compound; symmetry; case; theory; remark; result
amorphous Ga-Zn oxide (Ga:Zn = 1:5); -; "O atom (bonded to 4 Zn; 2.38 Å from the defect) at interstitial H (charge -1; as a hydroxyl; nearest metals Zn at 2.2 Å, Zn at 2.4 Å, Zn at 2.4 Å, Zn at 2.4 Å and Zn at 2.8 Å)"; r2SCAN meta-GGA; "such values missed their lab check; a learned potential made the glass; it may ionize in a larger cell; metals trap two of the electrons, and in HSE06 such forms are almost never as stable as charge +1; includes a lasting rearrangement of the glass; the sign means little, as η is near 1"; "electric quadrupole coupling constant C_Q of the O-17 nucleus -1.29 MHz; asymmetry parameter η of the electric field gradient tensor 0.91"
amorphous indium gallium zinc oxide with an atomic ratio of In:Ga:Zn = 3:1:1; -; "In atom (bonded to 5 O; to 6 O without the defect; 2.68 Å from the defect) at an O vacancy (charge +2; the missing O was bonded to 2 In and 2 Zn; nearest metals Zn at 2.2 Å, In at 2.5 Å, Zn at 2.6 Å, In at 2.7 Å and Zn at 3.6 Å)"; HSE06 on r²SCAN geometries; "such values missed their lab check, which had only other elements; a learned potential made the glass"; C_Q(¹¹⁵In) 180 MHz
amorphous Ga-Zn oxide (Ga:Zn = 1:1); -; "O atom (bonded to 1 Ga and 2 Zn; 3.67 Å from the defect) at an O vacancy (charge 0; the missing O was bonded to 4 Zn; nearest metals Zn at 1.8 Å, Zn at 1.8 Å, Zn at 1.9 Å, Zn at 3.0 Å and Ga at 3.3 Å)"; r2SCAN meta-GGA; "such values missed their lab check; a learned potential made the glass"; "electric quadrupole coupling constant C_Q of the O-17 nucleus 5.06 MHz; asymmetry parameter η of the electric field gradient tensor 0.31"
individual Pd adatom at the Ti(0001) B-step with triangular microfacets; -; -; transition-state theory on r²SCAN+rVV10 with PBEsol's prefactor; this method missed its lab check on barriers; "rate constant k(25 °C) per path for descent of the step by hopping 2.3e-09 s⁻¹; rate constant k(100 °C) per path for descent of the step by hopping 3.6e-05 s⁻¹; rate constant k(250 °C) per path for descent of the step by hopping 2.1 s⁻¹; rate constant k(400 °C) per path for descent of the step by hopping 960 s⁻¹"
Al7N8Sc; No. 8; Ta at an interstitial site, chemically ordered alloy; r2SCAN meta-GGA; this charge state isn't settled; Bader charge on Ta for defect charge state q = +1 0.84 e
silanol-terminated SiO2(101) in the α-cristobalite structure, α_OH = 4.9 OH/nm² (single silanols only); -; "reaction O-AlMeCl* + H2O + H2O → O-AlCl(OH)* + CH4 + H2O (co-reactant's ligand exchange; following O-H* + AlMe2Cl → O-AlMeCl* + CH4; the grafted Al is bonded to one O and one OH of the surface), periodic surface cell, 1.63 nm²"; RPBE//r²SCAN+rVV10; "r2SCAN+rVV10 missed its lab check on barriers; the path ends above the lowest product, and the step's own rise may be far lower"; ΔE‡_overall, largest rise from any state to a subsequent one, desorption step included 1.21 eV
electron-impact ion-pair formation from gas-phase WF5(OH) giving WF4(OH)⁺ and F⁻; -; -; CCSD(T)//ωB97X-D3(BJ); not checked against measurements; thermochemical reaction threshold ΔE(0 K) 10.00 eV
fluorinated m-HfO2(-111) (18.3 F/nm²); -; one impact of a neutral 25 eV Cl atom, perpendicular incidence, path 1.14 Å from F lying 1.0 Å above the top and 1.30 Å from Hf lying 0.5 Å below the top, slab temperature 0 K, at the time of largest force on the projectile; r²SCAN molecular dynamics; one trajectory, not a mean; "F_net on the projectile 20.2 eV/Å; nearest-neighbour projectile–Hf separation d_NN 1.89 Å; depth of the projectile relative to the highest host atom (positive below, negative above) -0.59 Å; projectile kinetic energy E_k 6.96 eV"